Computed values

interstitial Cd in amorphous Si3N4, q = 0, average of the lowest-energy sites of the cells | r2SCAN meta-GGA (remark: this method missed its lab check; a learned potential made the glass; the guest binds to a flaw of the glass in some cells) | distance from Cd to its nearest neighbor: 2.22 Å